1. MnLi5H8 (#65): r2SCAN meta-GGA E_above_hull 27 meV per atom, cohesive energy 2.45 eV per atom, ρ 1.32 g/cc
2. WRh$_{2}$Zn$_{2}$ (Cmmm): r2SCAN meta-GGA formation energy per atom -0.25 eV per atom
3. Nd2Cu2Cd (P4/mbm): r2SCAN meta-GGA atomic volume 22.7 A^3/atom
4. LuSeBr (Pmmn): HSE06 hybrid DFT calculated minimum direct energy gap 3.12 eV, calculated energy gap including spin-orbit interaction 3.02 eV
5. Ca3Pd4Bi2As2 (P-3m1): r2SCAN meta-GGA formation energy per atom -0.78 eV per atom
6. Rb$_{2}$MgTlSb$_{2}$ (Ibam): r²SCAN+rVV10 real permittivity ε′ at 633 nm 12, imaginary part of the dielectric function at 633 nm 4.4
7. TaNiSi (Pnma): r2SCAN meta-GGA elastic shear modulus 108 GPa, E 282 GPa, ν 0.30, ρ 11.2 g/cc, incompressibility K 238 GPa, universal anisotropic index 0.28
8. Ta$_{2}$Mn$_{3}$Fe (R$\bar{3}$m): r2SCAN meta-GGA average partial charge on tantalum by Bader partitioning 0.76 e, average partial charge on manganese by Bader partitioning -0.31 e, average partial charge on iron by Bader partitioning -0.60 e
9. KCoCl$_{3}$ (P6$_{3}$/mmc): r²SCAN+U formation energy per atom -1.53 eV per atom
10. La$_{3}$RuAg$_{2}$ (Immm): r2SCAN meta-GGA formation energy per atom -0.19 eV per atom
11. RbIn$_{3}$S$_{5}$ (P2/m): r²SCAN+rVV10 minimum indium–sulfur bond distance d$_{min}$ 2.45 angstrom, minimum rubidium–sulfur bond distance d$_{min}$ 3.42 angstrom
12. Cs$_{6}$InAs$_{3}$ (P2$_{1}$/m): r²SCAN+rVV10 shifted to the HSE06 gap n (E ∥ b, λ = 589 nm) 2.93, RI at 589 nm (along c) 3.24, refractive index at 589 nm normal to the bc plane 3.73